1. RhInO$_{3}$ [#62], (001) slab, film 10.5 angstroms in thickness: DFT (PBEsol) surface energy σ 1.52 J/m^2
2. c-zirconium(IV) nitride [#220], substitutional strontium impurity at the zirconium site, site fraction 1/12: AM05 calculated width of the largest electronic gap close to E$_{F}$ 0.788 eV, calculated E$_{gap}$ (HOMO-LUMO) 0.000 eV [expt.: undoped Zr3N4 (cubic Th3P4 type, I-43d): band gap = 1.6 eV (direct; spectroscopy combined with theory, soft X-ray spectroscopy)]